Simulation summary

amorphous InGaZnO4 generated with a cooling rate of 3 K/ps, O atom (neighbours Ga at 1.82 Å (which has 4 O), Zn at 1.92 Å (4 O), Zn at 1.99 Å (4 O); 2.47 Å from the defect) at interstitial H (charge -1; as H on metal; nearest metals Zn at 1.7 Å, In at 2.0 Å, Ga at 2.4 Å, Zn at 3.0 Å and Ga at 3.1 Å) by r2SCAN (remark: not checked against measurements; a learned potential made the glass; usually not the lowest form at this charge; without the cell's charged background, about 0.2 eV higher per unit of positive charge; with the core hole its sign may differ) => initial-state O 1s core-level shift (CLS) from the mean O binding energy in the defect-free film -0.49 eV, O 1s binding energy shift without final-state effects, relative to the same atom in the absence of the defect -0.84 eV